Compound & Case & Theory & Remark & Result \\
\hline
beta-trisilicon tetranitride & Hf–Ge defect pair (Hf$_{Si}$–Ge$_{Si}$), net magnetization 0 μB (q = 0), 1 μB (q = -1) & HSE06 & one charge is never the lowest (negative U); the pair isn't bound at some charges; such values missed their lab check & spectral width of the emission at T = 0 K (h⁺ capture, initial q = -1) 0.58 eV \\
ferroelectric orthorhombic hafnium(IV) oxide & N–C defect pair (N$_{O}$–C$_{O}$), charge 0, spin 1/2, on the O site with 4 Hf at a mean 2.18 Å and the O site with 4 Hf at a mean 2.18 Å, about C1 symmetry, nucleus: O with 3 Hf at 2.04 to 2.15 Å, 2.73 Å from the atom with the most spin & r2SCAN on HSE06 geometries & the electron may be partly the host's own & ¹⁷O NQCC 1.60 MHz; ∫(ρ↑ − ρ↓) dV over the atom's Voronoi cell 0.032 electrons \\
non-crystalline In–Ga–Zn oxide with [In]:[Ga]:[Zn] = 10:1:1 & In atom (with a share of the trapped electrons; neighbours O at 2.14, 2.24, 2.24, 2.32 and 2.35 Å; nearest metal In at 2.93 Å; 2.67 Å from the defect) at interstitial H (charge -1; as a hydroxyl; nearest metals In at 2.5 Å, In at 2.7 Å, In at 2.8 Å, Ga at 2.8 Å and Ga at 2.9 Å) & LAK ΔSCF on r2SCAN geometries & not checked against measurements; a learned potential made the glass; it may ionize in a larger cell; metals trap two of the electrons, and in HSE06 such forms are almost never as stable as charge +1; without the cell's charged background, about 0.2 eV higher per unit of positive charge & In 3d BE shift vs. mean In BE of the defect-free film -0.53 eV \\
Ru(0001), with a quarter layer of O in hcp hollows (2×2) & band of the skeletal bend at N bonded to two C and two Ru (mixed with the Hf-N stretch of N bonded to two C and Hf; motion of the slab's own bonds; the lower in wavenumber of 2 such; one mode per cell) at the reacting site after the step Hf(NMe2)4 → Hf(NMe2)3* + NMe2*, 1.0 nm² cell & rev-vdW-DF2 & such values missed their lab check in r2SCAN+rVV10; the product may have lower forms & harmonic frequency 303 cm^-1 \\